First-principles data

At the r2SCAN+rVV10//rev-vdW-DF2 level, Mo(111) with adsorbed AlF (remark: the same calculation in rev-vdW-DF2 missed its lab check on binding energies) shows a harmonic free energy of adsorption at 10 Pa (200 °C) of -2.52 eV, a harmonic free energy of adsorption at 10 Pa (300 °C) of -2.28 eV and a harmonic free energy of adsorption at 10 Pa (400 °C) of -2.04 eV.